| Formula | Space group | Case | Theory | Remark | Result |
|---|---|---|---|---|---|
| AlBN2 | R3m | - | mBJ | - | calculated direct band gap 5.466 eV |
| ordered In0.75Ga0.25As | P-4m2 | (110)-plane biaxial strain: +1.5% | PET-OMAD-S (machine-learned potential) | - | min. optical phonon freq. at Γ (imag. as negative) 45.76 cm⁻¹ |
| Pd2In3 | P-3m1 | - | rMS-RPBEl | - | V/N 20.1 A^3/atom |
| Ti2VMo2 | R-3m | - | r2SCAN+SOC | - | formation energy -0.07 eV/atom |
| MgLa2ZrO6 | R3 | - | SevenNet-l3i5 (machine-learned potential) | - | second-order elastic constant C44 59.33 GPa; ν_H 0.261; polycrystalline longitudinal sound velocity 5.623 km s⁻¹; transverse sound velocity v_t of the polycrystalline aggregate 3.199 km s⁻¹; θ_D from elastic constants 442.2 K |
| PdAg | Fddd | - | HISS | - | V/N 16.3 A^3/atom |
| LaNaOTe | P4/nmm | - | BEEF-vdW | - | bulk modulus B_0 49 GPa |
| Na2CsNbO4 | I-42m | - | r2SCAN+D3(BJ) | without LO-TO splitting | highest phonon wavenumber at q = 0 (without LO–TO splitting) 812 cm⁻¹ |
| HgCu4 | I4/m | - | HISS | - | DOS near E_F (about ±0.2 eV) 0.213 states/eV per atom |
| Ga6SbAs5 | Cm | - | GFN1-xTB (tight binding) | - | V/N 26.2 A^3/atom |
| CsIF6 | R-3 | - | evGW0@r2SCAN | - | calculated direct band gap 7.393 eV |
| CdZn2SeTe2 | P3m1 | - | TM | - | hole effective mass (harmonic mean over directions) 0.220 m₀ |